First-principles data

At the one-shot HSE06 on r²SCAN+rVV10 orbitals and geometries level, a freestanding (-111)-oriented monoclinic ZrO2 (P21/c) thin film with a thickness of 6 cation layers (bare, doped with 1 Mg for Zr and 1 O vacancy per 44 Å² cell, dopants in the second cation layer) (remark: not checked against measurements; includes a move of the O vacancy to the surface) shows an E_sol(Mg), rock-salt MgO consumed, monoclinic ZrO2 released of 1.216 eV per Mg. According to r²SCAN+rVV10, a free-standing α-Al2O3(01-12) thin film (corundum, R-3c, 8 cation layers) (indexed on a 4.8 × 4.8 × 13.0 Å cell, 2×2 cell, bare, doped with 2 Mg for Al and 1 O vacancy per 97 Å² cell, dopants in the second cation layer) (remark: not checked against measurements; includes a move of the O vacancy to the surface) has a solution energy (taking up rock-salt MgO and giving off corundum) of 0.679 eV per Mg and a vacuum-level offset of the doped film minus that of the undoped film (dopant-side face relative to the opposite face) of -0.19 eV. According to one-shot HSE06 on r²SCAN+rVV10 orbitals and geometries, a freestanding (-111)-oriented monoclinic Hf0.5Zr0.5O2 (P21/c) thin film with a thickness of 6 cation layers (Hf and Zr in alternate planes, bare, doped with 1 Mg for Hf and 1 O vacancy per 44 Å² cell, dopants in the outermost cation layer) (remark: not checked against measurements) has an E_sol(Mg), rock-salt MgO consumed, monoclinic HfO2 released of 0.261 eV per Mg.